Calculated properties

Calculations on a neutral vacant Sn site (Va_Sn) (site 3 of 3) in monoclinic Sn5HgSe6 (space group C2/m) (36-atom supercell) with PBEsol yield an electronic density of states near the Fermi level (within about 0.4 eV) of 0.340 states/eV per atom.
Calculations on Cd substituting for In in Ti3In (space group Pm-3n) (1 in 8) with MS-PBEl yield an electronic density of states near the Fermi level (within about 0.4 eV) of 1.310 states/eV per atom.
Calculations on the (100) surface of Np2Pd2In (space group P4/mbm) (3.8 Å film) with LDA (remark: not the ground state) yield a surface energy of 1.6 J/m².
With r2SCAN+SOC, we obtain for a neutral Rh-on-Y antisite defect (Rh_Y) in trigonal YRhZn (space group P31m) (vs. pure elements, 27 atoms/cell) (remark: doubtful: it includes the strain energy of another functional's geometry) an energy of formation of 2.5 eV.
With r2SCAN+D3(BJ), we obtain for Si substituting for Ge (next to 3 Pd) in La2PdCuGe2 (space group P-6m2) (5.56% Si) (remark: doubtful) an electronic density of states near the Fermi level (within about 0.4 eV) of 0.555 states/eV per atom.
Calculations on an ultrathin sheet of monoclinic W2MoS4Te2 (space group Cm) (1 monolayer) with r2SCAN+rVV10 (remark: doubtful) yield a m_e* of 0.61 m₀.
With r2SCAN+D3(BJ), we obtain for monoclinic Bi2InO4F(010) surface (space group C2/m) (slab thickness = 5.1 Å) a conduction band minimum below the vacuum level of 4.0 eV.
With r2SCAN+SOC, we obtain for triclinic Re4Al11 (space group P-1) an electronic density of states near the Fermi level (within about 0.4 eV) of 0.205 states/eV per atom.
Calculations on the (001) surface of TiRh2 (space group Pnma) (15.6 Å film) with HSE12s yield an electronic density of states near the Fermi level (within about 0.2 eV) of 0.483 states/eV per atom.
With PBEsol+DMFT, we obtain for a neutral vanadium-on-Zr antisite defect in cubic ZrVMn4 (space group F-43m) (24-atom supercell) a long-time d-shell moment in the paramagnet (maximum over sites) of 1.334 Bohr magnetons and a largest instantaneous d-shell magnetic moment of 2.465 Bohr magnetons.
Calculations on cubic V4Co3Ru (space group Im-3m) with HSEsol (remark: doubtful: the cells may be in different spin or electronic states, so their differences needn't come from the stated change) yield a formation energy referenced to the Pm-3m phases of VRu and VCo of -14.45 meV per atom.
With LDA, we obtain for rhombohedral NiCuSn6(10-10) surface (space group R-3) (slab thickness = 8.9 Å) (remark: doubtful: the cells may differ in a second way, such as a distortion that only some of them made, so their differences needn't come from the stated change) a work function of 4.2 eV.
With PBEsol, we obtain for the (110) surface of TaNb2Mn3 (space group P4/mmm) (4.3 Å film) a surface energy of 2.8 J/m².
With HSE06, we obtain for cubic Ti12Zn3Sn (space group Im-3m) a theoretical energy gap of 0.0 eV.
With PET-MAD-S 1.6 (machine-learned potential), we obtain for Fr2Tl3I5 (space group C2/m) (remark: without LO-TO splitting) a highest phonon wavenumber at q = 0 (without LO–TO splitting) of 73 cm^-1.
Calculations on orthorhombic Mg2MnSe3(100) surface (space group Imm2) (slab thickness = 4.2 Å) with PBEsol+SOC (remark: not the ground state) yield a maximum site-projected spin moment of 4.273 Bohr magnetons and a largest magnitude of the atomic orbital moment μ_L of 0.016 Bohr magnetons.
With r²SCAN, we obtain for cubic MgSc2Ir (space group Fm-3m) an electronic density of states near the Fermi level (within about 0.2 eV) of 0.781 states/eV per atom and a Fermi-surface average of v_F of 2.935 10⁵ m/s.
With PBEsol, we obtain for trigonal LaPtSbO6(11-20) surface (space group P312) (slab thickness = 5.3 Å) a surface energy of 1.3 J/m².
Calculations on rhombohedral MgFeBi2O6 (space group R3) with r2SCAN+rVV10 yield an electronic density of states near the Fermi level (within about 0.4 eV) of 0.228 states/eV per atom, a spin polarization near the Fermi level of 98.66 % and a maximum site-projected spin moment of 3.347 Bohr magnetons.
Calculations on the (110) surface of BaHg2 (space group Imma) (10.8 Å film) with MACE-MPA-0 (machine-learned potential) yield a surface energy of 0.4 J/m².
Calculations on a neutral La-on-Cu antisite defect (La_Cu) (4-fold site) in tetragonal La2AgCu3Al4 (space group P-4m2) (30-atom supercell) with r²SCAN yield an electronic density of states near the Fermi level (within about 0.4 eV) of 0.493 states/eV per atom.
Calculations on a (11-20)-oriented surface of rhombohedral CsIF6 (cesium hexafluoroiodate(V)) (space group R-3) (slab thickness = 4.1 Å) with PBEsol yield a surface energy of 0.1 J/m².
With optB86b-vdW, we obtain for an In substitutional on Al (In_Al) in orthorhombic Ga2AlN2As (space group Imm2) (substitution level 1/5) an electronic density of states near the Fermi level (within about 0.4 eV) of 0.099 states/eV per atom.
Calculations on hexagonal LaAu2In(11-20) surface (space group P63/mmc) (slab thickness = 12.0 Å) with r²SCAN yield an electronic density of states near the Fermi level (within about 0.2 eV) of 0.658 states/eV per atom.
Calculations on a sheet of Pb2Bi2S5 (space group P-3m1) (1 layer) with r2SCAN+rVV10 yield an E_form of -0.6 eV/atom.
Calculations on InGaS3 (space group Cmc21) with r2SCAN+D3(BJ) yield a median optical transition energy of 6.216 eV.
With r²SCAN, we obtain for tetragonal Cu3Sn (space group I4/mmm) a lattice parameter along the a axis of 3.856 Å, a c-axis length of 7.526 Å, a density ρ of 9.179 g/cc, a nearest-neighbor distance averaged over all atoms of 2.694 Å and a minimum distance between any two atoms of 2.694 Å. Experimentally, Cu3Sn (orthorhombic Cu3Ti type, Pmmn) has a density of 8.9 g/cm³.
Calculations on a Ta substitutional on Ni (Ta_Ni) in hexagonal Ni3Sn (space group P63/mmc) (substitution level 1/18) with MACE-MPA-0 (machine-learned potential) yield an energy of substitution of 0.3 eV.
With HSE06, we obtain for monoclinic La6NSe3S2(010) surface (space group C2/m) (slab thickness = 12.3 Å) a theoretical energy gap of 0.0 eV.
With r²SCAN, we obtain for an I substitutional on Te (I_Te) (site 3 of 4) in monoclinic TaMo3S4Te4 (space group Pm) (substitution level 1/8) (remark: doubtful: it includes the strain energy of another functional's geometry) an energy of substitution of -0.2 eV.
Calculations on tetragonal Ba2In5AlGa2 (space group P-4m2) with r²SCAN yield a density ρ of 6.206 g/cc, a nearest-neighbor distance averaged over all atoms of 2.971 Å, a lattice parameter along the a axis of 4.813 Å, a c-axis length of 11.72 Å, an average distance from Al to its 4 nearest neighbors of 2.787 Å and an average distance from Ga to its 4 nearest neighbors of 2.771 Å.
Calculations on a neutral Al-on-In antisite in Sc3In2AlN6 (space group P-3m1) (36-atom cell, from the pure elements) with rSCAN (remark: doubtful: it includes the strain energy of another functional's geometry) yield an energy of formation of -2.5 eV.